According to r2SCAN+rVV10, Pb2LiBrCl4 in C2/m has an electron mass (along b) of 0.31 m_e, an electron mass (at 14° from [101]) of 0.35 m_e and an electron mass (at 7° from [10−1]) of 0.78 m_e.
At the DFT (r2SCAN) level, Li2ScInO4 in P2/m shows an electron mass (at 6° from c) of 0.38 m_e, an electron mass (along b) of 0.44 m_e and an electron mass (at 6° from the normal to the bc plane) of 0.73 m_e.
According to r2SCAN+rVV10, CaKCsCl4 in I4mm has an electron mass (in the ab plane) of 0.46 m_e and an electron mass (along c) of 0.50 m_e.
At the r2SCAN+U level, MnSbO4 in Pnc2 shows an electron mass (along c) of 2.2 m_e and an electron mass (along b) of 2.3 m_e.
According to DFT (r2SCAN), Na4Be3O5 in C2/c has an electron mass (at 12° from the normal to the ab plane) of 0.45 m_e, an electron mass (at 12° from a) of 0.49 m_e and an electron mass (along b) of 0.59 m_e.
According to r2SCAN+rVV10, MgErTlBr6 in P-31c has an electron mass (in the ab plane) of 0.74 m_e and an electron mass (along c) of 1.6 m_e.
According to DFT (r2SCAN), YPbIO6 in P-31c has an electron mass (in the ab plane) of 0.70 m_e and an electron mass (along c) of 0.79 m_e.
According to r2SCAN+rVV10, Y2PrNa3Te6 in C2/m has an electron mass (along a) of 0.41 m_e, an electron mass (along b) of 0.42 m_e and an electron mass (normal to the ab plane) of 0.61 m_e.
At the r2SCAN+U level, V2FeO6 in P4_2nm shows an electron mass (in the ab plane) of 2.7 m_e and an electron mass (along c) of 5.8 m_e.
According to r2SCAN+rVV10, SnBaK2Te4 in I-42m has an electron mass (in the ab plane) of 0.44 m_e and an electron mass (along c) of 0.36 m_e.
At the DFT (r2SCAN) level, ScAc3P2N6 in P-3m1 shows an electron mass (in the ab plane) of 0.68 m_e and an electron mass (along c) of 0.70 m_e.
According to DFT (r2SCAN), ZrCu3Cs2F12 in P2_1/m has an electron mass (along b) of 2.8 m_e.
At the r2SCAN+rVV10 level, RbRe3Br10 in C2/m shows an electron mass (at 4° from the normal to the bc plane) of 7.2 m_e and an electron mass (along b) of 14 m_e.
According to r2SCAN+U, MoCr2NaF8 in C2/m has an electron mass (along b) of 1.2 m_e, an electron mass (at 2° from the normal to the ab plane) of 7.2 m_e and an electron mass (at 2° from a) of 19 m_e.
At the r2SCAN+U level, FeCuAg2O4 in P2/m shows an electron mass (at 8° from a) of 1.2 m_e, an electron mass (along b) of 1.4 m_e and an electron mass (at 8° from the normal to the ab plane) of 7.2 m_e.
According to r2SCAN+rVV10, C13H20N2O (prilocaine) in P-1 has an electron mass (at 16° from c) of 6.7 m_e, an electron mass (at 13° from b) of 11 m_e and an electron mass (at 11° from the normal to the bc plane) of 22 m_e.